When N3≡Ga• + NH2 near the polar-face SiO2/Al0.25Ga0.75N interface (0.6 Å into the Al0.25Ga0.75N from interface 1, the metal face, (0001), of Al0.25Ga0.75N against SiO2) is calculated with HSE06 (remark: one site in one model; the site was built around H, so may be tight; a lower structure may be missing; the passivant also bonds to other atoms; its depth differs with its charge; not checked against measurements), the passivation reaction energy (negative if exothermic) exchanging atoms with N2 molecules and H2 molecules at a Fermi level at mid-gap of Al0.25Ga0.75N is -1.15 eV and the passivation energy E_pass (NH3 in, 1/2 H2 out, negative = exothermic) at midgap Fermi level of Al0.25Ga0.75N is -0.04 eV.
We ran HISS on a vacant O site with NH introduced, near the interface of amorphous SiO2 on amorphous InGaZnO4 (6.4 Å into the amorphous InGaZnO4 from interface 1) (remark: one site in one model; a nearby site is lower; a lower state of another sort isn't counted; a lower structure may be missing; the passivant doesn't stay bonded at the defect; includes a wider rearrangement of the stack; an unsure charge correction; not checked against measurements) and found that its passivation reaction energy (exothermic negative), chemical potentials from N2 and H2 molecules, Fermi level at midgap of amorphous InGaZnO4 is -0.80 eV and its passivation energy, NH3 in and H2 out, exothermic < 0, Fermi level at amorphous InGaZnO4 mid-gap is 0.43 eV.
When an O vacancy with added NH near the interface of SiO2 on the polar faces of GaN (0.7 Å into the amorphous SiO2 from interface 1, the Ga face, (0001), of GaN against SiO2) is calculated with r2SCAN (remark: one site in one model; not checked against measurements), the passivation reaction energy (negative if exothermic) exchanging atoms with N2 molecules and H2 molecules at a Fermi level at mid-gap of GaN is -2.93 eV and the passivation reaction energy (negative if exothermic) from NH3, releasing H2 (Fermi level at mid-gap of GaN) is -1.94 eV.
We ran HSE06 on a Si dangling bond (backed by three Si) with added NH2 near the interface of nitrided SiO2 on Si(001) (1.4 Å into the Si from interface 1) (remark: one site in one model; the site was built around H, so may be tight; a lower structure may be missing; its depth differs with its charge; not checked against measurements) and found that its energy of the passivation reaction with N2 and H2 molecules as atom reservoirs, Fermi level at the mid-gap of Si, exothermic < 0 is -2.26 eV and its ΔE_pass (from NH3, 1/2 H2 released, EF at Si midgap, negative if exothermic) is -1.14 eV.